We ran r²SCAN+rVV10 on O2 adsorbed on Ge(100)-(2×1), with one OH and one H on each dimer, and every OH on the same side of the row (coverage 0.78 per nm², intact) (remark: at best metastable, as a reacted form is lower in r2SCAN+rVV10; a bond of the surface opens) and found that its shortest O_ads–Ge_surf bond distance is 1.82 Å and its largest O-O bond length change, adsorbed minus free molecule is 0.274 Å.

When the aqueous cleavage of the Si-N bond of Si(NH2)3-NHSiH3 (a cluster model of silicon nitride) by OH⁻ (3 further explicit waters, etchant at 1 mol/L, an alternative to the lowest path found, associative path) is calculated with ωB97M-V/C-PCM//B3LYP-D4 (remark: this method missed its lab check; ωB97M-V's Si-N barriers are far below those from measured etch rates), the maximum Gibbs energy rise from the reactants or any minimum to a later transition state at 25 °C is 85.5 kJ/mol.

We ran r²SCAN+rVV10 on SiHCl₃ on Si(111) whose top Si atoms each carry one H (associative (non-dissociative) adsorption at 0.87 nm⁻²) and found that its deformation energy of the substrate is 0.00 eV, its deformation energy of the adsorbate is 0.00 eV, its interaction energy between the distorted adsorbate and distorted surface is -0.25 eV, its nonlocal correlation contribution to the adsorption energy (dispersion) is -0.21 eV, its ΔZPVE upon adsorption is 0.01 eV and its maximum harmonic frequency of the adsorbate is 2301 1/cm.

We ran HSE06 on r²SCAN+rVV10 geometries on BiScO₃ ilmenite (unstressed) (remark: not checked against measurements; the ilmenite-type cell's phonons weren't tested) and found that its excess energy over the perovskite form is 141.6 meV per formula unit.

We ran DFT (r2SCAN) on C-vacancy-assisted migration of C-site B in cubic diamond (carbon) (path: the lowest for long-range travel, charge -1) (remark: this method missed its lab check) and found that its migration volume (positive if pressure raises the barrier) is -0.4 Å³, its dE_m/dε for in-plane biaxial strain, (001) plane (ε > 0 in tension, min. over orientations) is 2 meV/%, its biaxial strain sensitivity of the activation energy for migration, (001) plane, tension positive, signed maximum over orientations is 56 meV/%, its lower limit over orientations of the slope of hopping barrier versus tensile strain, uniaxial loading along [110] is -145 meV/% and its largest (most positive) strain coefficient of the migration energy among orientations, under uniaxial tension along [110] is 200 meV/%.

We ran r²SCAN+rVV10 on wurtzite-type GaN with lutetium substituted on 8.33% of the cation sites ((0001) film, +2% biaxial strain, one Ga₄₄Lu₄N₄₈ SQS, single-domain) (remark: not checked against measurements) and found that its e33 is 1.39 C/m², its e31 is -0.33 C/m², its e15 is -0.19 C/m² and its effective piezoelectric stress coefficient e31,f of a clamped film is -0.78 C/m².

We ran ωB97M-V//ωB97X-D3(BJ) on the precursor complex for gas-phase conversion of MoOCl₄ and C₆H₅OH into MoO(OC₆H₅)Cl₃ and HCl (singlet; second reactant: a molecular model of a phenolic hydroxyl; surface modeled: an oxidised carbon mask, or a resist) (remark: not checked against measurements) and found that its H_rel (298 K, separated reactants as zero) is -53.8 kJ/mol.

When the reaction EtCpH* → (EtCp)* + H* on Ru/Si-terminated CsCl-type RuSi(110) (EtCpH: 1-ethylcyclopentadiene) is calculated with r²SCAN+rVV10//rev-vdW-DF2 (remark: not checked against measurements), the Δ_rE for separately adsorbed species is 0.17 eV.

We ran ωB97M(2)//PBE0-D3(BJ) on the gas-phase reaction Cd(OEt)2 → Cd(OEt) + OEt (remark: not checked against measurements) and found that its bond dissociation enthalpy (BDE) at 298 K is 283.2 kJ/mol.

When the Cr_Al defect in corundum (aluminum oxide) (1×10^20 uncharged defects per cm³, each with 3 unpaired electrons, mean over directions) is calculated with r²SCAN + T-matrix and Boltzmann transport (remark: this method missed its lab check; leaves out scattering by the defect's spin or reorientation), the lattice thermal conductivity at 300 K with a boundary scattering length of 20 nm is 12.7 W/m·K, the lattice thermal conductivity at 300 K with a boundary scattering length of 100 nm is 21.2 W/m·K and the lattice thermal conductivity at 300 K with a boundary scattering length of 1000 nm is 31.4 W/m·K.

We ran DFT (r2SCAN) on Oᵢ–Hᵢ in m-hafnia (charge -1, C1 symmetry, local vibrational mode: the highest of 3, mainly a stretch of O-H) and found that its mode frequency (harmonic) is 3650 1/cm, its harmonic frequency with the defect's H replaced by D is 2655 1/cm and its harmonic LVM frequency with the defect's ¹⁶O replaced by ¹⁸O is 3638 1/cm.

When an F atom (bonded to H, and to Mo of the surface) of intact adsorbed HF on uncovered (110) face of molybdenum (surface coverage 0.89 nm⁻²) is calculated with r²SCAN on r²SCAN+rVV10 geometries (remark: at best metastable, as a reacted form is lower), the Q_Bader of F (ground state) is -0.84 e, the Bader charge on core-ionised F, counting the hole's positive charge is -0.20 e and the extra electrons in the adsorbate's Bader volumes with the core hole relative to the ground state (overestimate of charge transfer) is 0.66.

We ran DFT (r2SCAN) on an O atom (bonded to 1 In, 1 Ga and 1 Zn; 3.82 Å from the defect) at an O vacancy holding two H (charge 0; as two H on metals; the missing O was bonded to 4 In; nearest metals In at 2.1 Å, In at 2.3 Å, In at 2.3 Å, In at 2.5 Å and Zn at 3.5 Å) in amorphous InGaZnO4 of low density (5.53 g/cm³) (remark: not checked against measurements; a learned potential made the glass; the structure isn't a minimum in HSE06; with the core hole its sign may differ) and found that its initial-state O 1s core-level shift (CLS) from the mean O binding energy in the defect-free film is 0.07 eV and its initial-state chemical shift of the O 1s XPS binding energy from the same atom's defect-free value is -0.03 eV.

We ran transition-state theory on r²SCAN+rVV10 on the reaction MoCl4* + H2 → MoHCl3* + HCl on Cu2O(100) with 5.6 bridging OH per nm² (a model of copper's native oxide), carrying the product of O-H* + MoCl5 → O-MoCl4* + HCl (10 Pa gas pressure, 1.43 nm² cell) (remark: not checked against measurements; a lower path may exist) and found that its Arrhenius activation energy of the surface reaction starting from the adsorbed state at 250 °C is 1.13 eV, its log10 of the first-order pre-exponential factor for reaction of the adsorbed species in s⁻¹ at 250 °C is 11.5, its log10[k(250 °C)/s⁻¹] for the adsorbed precursor state reacting is 0.7, its log k_b (base 10, backward reaction, s⁻¹) at 250 °C is 11.8 and its log10 of the probability of reaction per gas-surface collision at 250 °C is -13.5.

We ran rev-vdW-DF2//r²SCAN+rVV10 on the reaction O(surface) + 2 HBr(g) → 2 Br(surface) + H2O(g) on m-ZrO₂(1̄11), clean before modification, with 6.8 O nm⁻² converted to 2 Br each (in-plane supercell area: 1.33 nm2) (remark: not checked against measurements; a rebuilt layer, which a real surface needn't reach) and found that its coverage-averaged reaction energy, 0 → this coverage is -0.58 eV and its mean energy change of the reaction on going from 5.3 nm⁻² to this coverage is 0.32 eV.

When SiH4 adsorbed on bare CoSi2(111), ending in a Si-Co-Si trilayer (coverage 0.91 per nm², reacted: split into SiH3 (on Co) and H (on Co and Si), 1 Si-H bond opened) is calculated with r²SCAN+rVV10 (remark: not checked against measurements; other products may be lower), the reactive adsorption energy relative to the gas-phase molecule (negative = exothermic) is -1.72 eV.